Calculated properties

amorphous InGaZnO4 of low density (4.75 g/cm³), O atom (bonded to 2 Ga and 1 Zn; 3.98 Å from the defect) at interstitial H (charge -1; as H on metal; nearest metals Ga at 1.6 Å, Zn at 2.4 Å, Ga at 3.3 Å, Zn at 3.4 Å and Zn at 3.5 Å)
functional: r2SCAN
remark: such values missed their lab check; a learned potential made the glass; usually not the lowest form at this charge
¹⁷O quadrupole coupling C_Q (eQV_zz/h): 4.97 MHz
electric field gradient asymmetry parameter: 0.31